monoclinic HfO₂ [P2₁/c], lithium in an interstitial position (Liᵢ) / HSE06 hybrid DFT (remark: some electrons of Li_i(-1) may be the host's own; shallow levels aren't counted) / lowest stable charge: -1 e
zinc-blende GaAs, tin-gallium pair (SnGa–GaAs) / HSE06 hybrid DFT (remark: Ga_As–Sn_Ga(-1) can rearrange into a lower defect; shallow levels aren't counted) / lowest stable charge: -1 e
monoclinic ordered Hf₀.₅Zr₀.₅O₂ [Pc], nitrogen-lanthanum pair (NO–LaZr), an ordered alloy / HSE06 hybrid DFT (remark: shallow levels aren't counted) / lowest stable charge: -2 e
α-Al2O3 [R-3c], Mg on Al's site next to Si on Al's site / HSE06 hybrid DFT (remark: some electrons of Mg_Al–Si_Al(-4) may be the host's own; shallow levels aren't counted) / lowest stable charge: -4 e
wurtzite GaN [P6₃mc], beryllium-arsenic pair (Beᵢ–As_N) / HSE06 hybrid DFT (remark: the host may rearrange around As_N–Be_i(0); shallow levels aren't counted) / lowest stable charge: 0 e
β-Ga2O3 [C2/m], C on O's site next to In on Ga's site / HSE06 hybrid DFT (remark: shallow levels aren't counted) / lowest stable charge: -2 e
rutile GeO2 [P42/mnm], Al on Ge's site next to N on O's site / HSE06 hybrid DFT (remark: shallow levels aren't counted) / lowest stable charge: -2 e
CuAu-I ordered In₀.₅Ga₀.₅As, vacancy-silicon pair (VIn–SiGa), an ordered alloy / HSE06 hybrid DFT (remark: Si_Ga–v_In(-2) can rearrange into a lower defect; Si_Ga–v_In can rearrange into a lower defect; shallow levels aren't counted) / lowest stable charge: -2 e
bixbyite In2O3 [Ia-3], Si on In's site next to Zn on In's site / HSE06 hybrid DFT (remark: shallow levels aren't counted) / lowest stable charge: 0 e
anatase TiO2 [I41/amd], N on O's site / HSE06 hybrid DFT (remark: shallow levels aren't counted) / lowest stable charge: -1 e
InGaZnO4 [P2/m], Si on Ga's site next to a vacancy of In, an ordered alloy / HSE06 hybrid DFT (remark: Si_Ga–v_In can rearrange into a lower defect; shallow levels aren't counted) / lowest stable charge: -2 e
Cu2O [Pn-3m], Mg on Cu's site next to interstitial H / HSE06 hybrid DFT (remark: the host may rearrange around Mg_Cu–H_i(0); shallow levels aren't counted) / lowest stable charge: 0 e
zinc-blende ZnS [F-43m], Na on Zn's site next to a vacancy of Zn / HSE06 hybrid DFT (remark: Na_Zn–v_Zn can rearrange into a lower defect; shallow levels aren't counted) / lowest stable charge: -3 e
zinc-blende SiGe [F-43m], Sn on Ge's site next to interstitial H, an ordered alloy / HSE06 hybrid DFT (remark: shallow levels aren't counted) / lowest stable charge: -1 e
2H-MoS₂ [P6₃/mmc], titanium-phosphorus pair (TiMo–PS) / HSE06 hybrid DFT (remark: P_S–Ti_Mo(-3) may not be converged; shallow levels aren't counted) / lowest stable charge: -3 e
low quartz (SiO₂), boron-arsenic pair (BSi–AsSi) / HSE06 hybrid DFT (remark: the host may rearrange around As_Si–B_Si(-2); shallow levels aren't counted) / lowest stable charge: -2 e